DFT results

When an O atom (bonded to 2 In, 1 Ga and 1 Zn; 3.97 Å from the defect) at interstitial H (charge +1; as a hydroxyl; nearest metals Zn at 2.5 Å, Zn at 2.6 Å, Zn at 2.6 Å, In at 2.7 Å and In at 3.2 Å) in InGaZnO$_{4}$ in a low-density amorphous state at 5.24 g/cm³ is calculated with HSE06 on r²SCAN geometries (remark: such values missed their lab check; a learned potential made the glass; includes a lasting rearrangement of the glass), the ¹⁷O QCC (C_Q) is 3.83 MHz.